Computed values

HSE06 (VASP, on a learned potential's structure, mesh: 2) gives P hopping along Si³⁺-NH(for O)-Si³⁺ at a Si(110)/SiO2 interface, model G (across 4: Si-O-Si 125°) an energy of formation relative to the atom in the silicon crystal of 4.44 eV.
HSE06 predicts that O hopping along Si⁰-Si¹⁺-O at a Si(111)/SiO2 interface, model E (entry 21: Si-Si 2.38 Å, Si-O-Si 127°) at -1.5% strain has an energy of formation relative to the atom in the silicon crystal of -0.84 eV, an energy difference for the hop (final minus initial) of 5.16 eV and a migration barrier of 5.16 eV.
HSE06 gives Si diffusion via O–Si⁴⁺–O at the SiO2/Si(001) interface strained by -3.0% (model B, hop around site 1, ∠Si–O–Si = 123° and 150°) an energy of formation relative to the atom in the silicon crystal of 4.51 eV, an energy difference for the hop (final minus initial) of -0.840 eV and a migration barrier of 0.46 eV.
HSE06 (VASP, on a learned potential's structure, mesh: 2) gives Ge migration along the O-Si⁴⁺-O path at the Si(110)/SiO2 interface (model D, around site 16, Si-O-Si angles 129° and 152°) an energy of formation relative to the atom in the silicon crystal of 3.68 eV.
HSE06 gives the fluorine jump along the Si⁰-Si¹⁺-O linkage (entry 30, Si-Si = 2.33 Å, Si-O-Si = 138°) in model G of a thick Si(001)-SiO2 interface an energy of formation relative to the atom in the silicon crystal of -0.03 eV.
HSE06 predicts that Si hopping along Si⁰-C(for Si²⁺)-O at a Si(110)/SiO2 interface, model C (entry 52: Si-Si 2.36 Å, Si-O-Si 141°) at +1.0% strain has an energy of formation relative to the atom in the silicon crystal of 3.19 eV.
HSE06 (CP2K, on relaxed structures) gives Pt hopping along Si³⁺-O-Si³⁺ at a Si(110)/SiO2 interface, model B (across 28: Si-O-Si 139°) at +0.5% strain an energy of formation relative to the atom in the silicon crystal of 2.76 eV.
HSE06 gives Sb hopping along Si⁰-Si²⁺-O at a Si(001)/SiO2 interface, model B (entry 40: Si-Si 2.33 Å, Si-O-Si 147°) an energy of formation relative to the atom in the silicon crystal of 4.27 eV.
HSE06 predicts that gallium migrating along Si⁰-Si²⁺-O (entry 32, with 2.33 Å Si-Si bond and 138° Si-O-Si angle) at the model E interface between (110) silicon and SiO2 has an energy of formation relative to the atom in the silicon crystal of 3.18 eV, an energy difference for the hop (final minus initial) of -0.740 eV and a migration barrier of 0.58 eV.